Computed values

[r2SCAN+rVV10 with HSE06 band edges] ordered Cd0.5Zn0.5Te (No. 156), Va_{Cd}: transition level above valence band (0/-1) = 0.00 eV, transition level below conduction band (0/-1) = 1.69 eV, transition level above valence band (-1/-2) = 0.43 eV, transition level below conduction band (-1/-2) = 1.26 eV
[r2SCAN with HSE06 band edges] α-BaCu2Se2, Br_{Se}, 4c (0.34, 0.25, 0.46) (remark: further charges may be stable): transition level above valence band (+1/0) = 1.68 eV, transition level below conduction band (+1/0) = 0.01 eV
[PBE0] monoclinic HfO2 (P21/c), Lu on Hf's site next to a vacancy of O (remark: at or just beyond a band edge in HSE06): transition level above valence band (-2/-3) = 6.19 eV, transition level below conduction band (-2/-3) = 0.26 eV
[HSE06] YAuS2 (R-3m), Mg on Y's site: transition level above valence band (0/-1) = 0.08 eV, transition level below conduction band (0/-1) = 2.67 eV
[HSE06] melilite-type Ba2Ge2MgO7, N_{O}, 2c (0, 0.5, 0.84): transition level above valence band (+1/0) = 0.73 eV, transition level below conduction band (+1/0) = 4.79 eV, transition level above valence band (0/-1) = 2.43 eV, transition level below conduction band (0/-1) = 3.08 eV
[r2SCAN+rVV10 with HSE06 band edges] ordered Cd0.25Zn0.75Se (No. 38), Se_{i}: transition level above valence band (+1/0) = 0.19 eV, transition level below conduction band (+1/0) = 1.84 eV
[HSE06] Ruddlesden–Popper Sr3Ti2O7 (I4/mmm), N on O's site, site 8g at 0 0.5 0.1: transition level above valence band (+3/+2) = 1.08 eV, transition level below conduction band (+3/+2) = 2.38 eV
[r2SCAN+rVV10 with HSE06 band edges] Cu2In2STe3 (No. 5), F_{Te}, Wyckoff position 2a (0, 0.76, 0): transition level above valence band (+1/-1) = 0.69 eV, transition level below conduction band (+1/-1) = 0.30 eV
[r2SCAN+rVV10 with HSE06 band edges] Cu2GeSTe3Zn (No. 8), vanadium substitutional on zinc: transition level above valence band (+1/0) = 0.27 eV, transition level below conduction band (+1/0) = 0.22 eV
[r2SCAN+rVV10 with HSE06 band edges] WMoSe2S2 (P-6m2), Nb on W's site: transition level above valence band (0/-1) = 0.09 eV, transition level below conduction band (0/-1) = 1.17 eV
[r2SCAN+rVV10 with HSE06 band edges] AgZnGaTe3 (Cm), Ho on Ag's site (remark: further charges may be stable; 4f levels left out): transition level above valence band (+2/0) = 0.72 eV, transition level below conduction band (+2/0) = 0.26 eV
[r2SCAN with HSE06 band edges] pseudobrookite MgO5Ti2, F_{O}, 4c (0, 0.78, 0.25) (remark: further charges may be stable): transition level above valence band (+1/0) = 4.04 eV, transition level below conduction band (+1/0) = 0.44 eV
[HSE06] O12Sc6W (No. 148), Nb_{W}: transition level above valence band (+1/-1) = 0.92 eV, transition level below conduction band (+1/-1) = 3.73 eV
[DD-RSH-CAM] Aurivillius-phase Bi2O9W2 (No. 60), Bi_{W}: transition level above valence band (0/-1) = 1.39 eV, transition level below conduction band (0/-1) = 2.79 eV
[r2SCAN+rVV10 with HSE06 band edges] Cs2Ni3S4 (No. 194), Va_{S}, Wyck. 4e, frac. coords [0, 0, 0.15]: transition level above valence band (+1/0) = 0.70 eV, transition level below conduction band (+1/0) = 1.68 eV, transition level above valence band (0/-1) = 1.98 eV, transition level below conduction band (0/-1) = 0.40 eV
[DD-RSH-CAM] Ca2O7Ta2 (No. 12), Va_{O}, Wyck. 4i, x/a = 0.43, y/b = 0, z/c = 0.71: transition level above valence band (+2/+1) = 4.71 eV, transition level below conduction band (+2/+1) = 3.67 eV, transition level above valence band (+1/0) = 5.33 eV, transition level below conduction band (+1/0) = 3.05 eV, transition level above valence band (0/-1) = 6.99 eV, transition level below conduction band (0/-1) = 1.39 eV
[HSE06] Mg3HgSe4 (P-43m), F on Se's site: transition level above valence band (+1/-1) = 1.98 eV, transition level below conduction band (+1/-1) = 0.35 eV
[r2SCAN with HSE06 band edges] Ba3O7Zr2 (No. 139), F_{O}, Wyck. 4e, frac. coords [0, 0, 0.31]: transition level above valence band (+1/0) = 4.68 eV, transition level below conduction band (+1/0) = 0.00 eV
[PBE0] ZrSiO4 (I41/amd), vacancy of Si next to interstitial H (remark: the host may rearrange around v_Si–H_i(0)): transition level above valence band (0/-3) = 2.93 eV
[PBE0] CaF2 (Fm-3m), O on F's site next to O on F's site: transition level above valence band (+2/+1) = 2.70 eV, transition level above valence band (+1/0) = 4.72 eV, transition level above valence band (0/-2) = 5.73 eV
[HSE06] MgO3Sn2 (No. 62), Mg_{Sn}, 4c (0.27, 0.25, 0.5) (remark: further charges may be stable): transition level above valence band (0/-2) = 1.37 eV, transition level below conduction band (0/-2) = 0.26 eV
[DD-RSH-CAM] N6OP4 (No. 58), Cl_{O}: transition level above valence band (+1/0) = 3.63 eV, transition level below conduction band (+1/0) = 4.10 eV, transition level above valence band (0/-1) = 3.97 eV, transition level below conduction band (0/-1) = 3.76 eV
[HSE06] NaS2 (No. 122), Va_{Na}, Wyckoff 8d, x = 0.27, y = 0.25, z = 0.12 (remark: further charges may be stable): transition level above valence band (0/-1) = 0.66 eV, transition level below conduction band (0/-1) = 2.44 eV
[HSE06] CuGaSeTe (No. 9), Ga_{Cu} (remark: further charges may be stable): transition level above valence band (+2/0) = 0.86 eV, transition level below conduction band (+2/0) = 0.50 eV
[HSE06] Ag2BaS3SeSn (No. 1), Al_{Sn}: transition level above valence band (0/-1) = 0.04 eV, transition level below conduction band (0/-1) = 1.17 eV
[r2SCAN with HSE06 band edges] GeLi2O3 (No. 36), Cr_{Li} (remark: further charges may be stable): transition level above valence band (+3/+2) = 0.54 eV, transition level below conduction band (+3/+2) = 5.13 eV, transition level above valence band (+2/+1) = 2.77 eV, transition level below conduction band (+2/+1) = 2.90 eV, transition level above valence band (+1/-1) = 4.43 eV, transition level below conduction band (+1/-1) = 1.24 eV
[HSE06] Ba3P6Si4 (No. 11), S_{P}, 4f site at (0.29, 0.0, 0.18): transition level above valence band (+1/0) = 1.08 eV, transition level below conduction band (+1/0) = 0.00 eV
[HSE06] diamond cubic Si, (S_{Si} + Ni_{i}) complex (remark: S_Si–Ni_i(-1) has rearranged away from the named sites; S_Si–Ni_i(-2) has rearranged away from the named sites; at or just beyond a band edge in HSE06): transition level above valence band (-1/-2) = 1.21 eV, transition level below conduction band (-1/-2) = -0.07 eV
[r²SCAN] α-Al2O3 (No. 167), (Cl_{O} + Cl_{O}) complex: transition level above valence band (+2/0) = 6.34 eV
[r2SCAN+rVV10 with HSE06 band edges] ordered Hg0.25Cd0.75Se (No. 215), Li_{Hg}: transition level above valence band (0/-1) = 0.05 eV, transition level below conduction band (0/-1) = 1.02 eV
[r2SCAN with HSE06 band edges] Cu2O4Sr (No. 88), H_{i}: transition level above valence band (+1/0) = 1.68 eV, transition level below conduction band (+1/0) = 0.63 eV
[HSE06] ordered Ba0.5Sr0.5O (No. 166), Va_{O} (remark: further charges may be stable): transition level above valence band (+2/+1) = 2.55 eV, transition level below conduction band (+2/+1) = 1.45 eV